Computed values

trigonal Cd2SSe (space group P3m1, trigonal), (11-20) in-plane biaxial strain of +2.25% / mBJ / computed energy band gap 1.95 eV
trigonal ZnCdMgO3 (space group P3m1, trigonal) / DFT-PBE / a-axis lattice constant 3.363 Å / length of lattice vector c 8.419 Å / crystallographic density D_x 5.036 g/cc / average nearest-neighbor distance 2.020 Å / shortest Cd–neighbor distance in the first coordination shell 2.181 Å / maximum first-shell bond length around cadmium 2.232 Å
simple cubic Bi / rSCAN (remark: doubtful) / mean carrier speed at the Fermi energy 17.56 10⁵ m/s
monoclinic NiPdPt2Si4 (space group Pm, monoclinic), (001) in-plane biaxial strain of -1% / PET-OMat-S (machine-learned potential) / total energy per atom referenced to zero strain 2.026 meV/atom / ⟨σ_∥⟩ (tension positive) -2.291 GPa
HgMn3Te4 (space group P-3m1), spins ferromagnetic / DFT-PBE / V/N 26.2 Å³/atom
orthorhombic IrWO4 (space group Pmmm, orthorhombic) / WC (remark: doubtful: the average over energy may be far from the value at the Fermi level itself, and can even change the other way) / density of states within about 0.4 eV of the Fermi energy 0.474 states/eV per atom
trigonal CuCo (space group P3m1, trigonal), (0001) in-plane biaxial strain of -0.5% / PET-OMat-S (machine-learned potential) / V/N 11.3 Å³/atom
tetragonal Ge5SiN8 (space group I-4, tetragonal), (001) in-plane biaxial strain of +2.4% / DFT-PBEsol / V/N 11.2 Å³/atom
monoclinic SnBi2MnO6 (space group Cm, monoclinic) / SevenNet-0 (machine-learned potential) (remark: without LO-TO splitting) / highest Γ-point phonon frequency 585 1/cm
triclinic ReSSe (space group P-1, triclinic), (001) in-plane biaxial strain of +2% / PBE+D3(BJ) / hole conductivity effective mass (directional harmonic mean) 0.740 m_0 / total energy per atom referenced to zero strain 12.18 meV/atom / ⟨σ_∥⟩ (tension positive) 5.053 GPa
Na3ScI6 (space group Fm-3m), at 1.5 GPa / DFT-PBEsol / computed direct gap E_g,dir 2.012 eV
Bi2Pd (space group I4/mmm), -1.2% uniaxial strain along [110] / PBE+D3(BJ) (remark: without LO-TO splitting) / highest Γ-point phonon frequency 108 1/cm